DFT-r2SCAN gives a dilute As solute in NiCoSi2 [Pmn21] a dissolution energy of arsenic of 0.26 eV, an As solution enthalpy at saturation of 0.43 eV, an As solute misfit volume ΔV of 3.1 Å³ and an enthalpy of solution at saturation relative to that from the pure element of 0.17 eV.
DFT-r2SCAN predicts that a dilute As solute in WSi2 [Cccm] has a dissolution energy of arsenic of 1.26 eV, an As solution enthalpy at saturation of 1.29 eV, an As solute misfit volume ΔV of 3.2 Å³ and an enthalpy of solution at saturation relative to that from the pure element of 0.03 eV.